Computed values

HSE06 gives a gallium-on-tin substitution (site 2 of 2) in ordered Sn₀.₃₇₅Si₀.₆₂₅ [P-4m2] (1 out of 12) (remark: doubtful: it includes the strain energy of another functional's geometry) a substitution energy E_sub of 0.21 eV.

PBEsol gives AgCdGaTeSe2 [Cc] a mean density of states in a window of roughly ±0.4 eV centred on EF of 0.074 states/eV per atom and an excess enthalpy over a mechanical mixture of Cc AgCdGaTe₃ and Cc AgCdGaSe₃ of 12.29 meV per atom.

rev-vdW-DF2 gives a sheet of HfTiS2Se2 [Pm] (1 layer) an electron affinity χ of 5.60 eV.

HISS+SOC gives a slab cut parallel to the (11-20) plane of TlCdInBr₆ (approx. thickness 10 Å, I instead of the outermost Br) an ionization energy of 7.23 eV.

SevenNet-l3i5+D3(BJ) (machine-learned potential) gives Mg₃BeTe₄ [P-43m] a volume of 30.2 Å³ per atom.

PBEsol gives the (001) surface of MnAsSe [P21/c] (5.3 Å film) a mean distance to the closest neighbouring atom of 2.384 Å, a z_max − z_min of the slab's atomic positions of 3.679 Å and a shortest interatomic distance of 2.353 Å.

r2SCAN predicts that a silicon-on-oxygen substitution (next to 1 Al and 2 W) in WAlO₄ [Cmmm] (6.25% Si doping) has an a of 6.470 Å, a cell length b of 6.890 Å, a lattice constant c of 2.759 Å, an average nearest-neighbor distance at the 3-coordinate dopant site of 1.834 Å and a change in cell volume per atom of 3.506 %.

HSEsol gives a slab cut parallel to the (110) plane of BaCa₂Mg (thickness ≈ 12 Å, indices referred to the ordered cell) an E_vac − EF of 2.68 eV.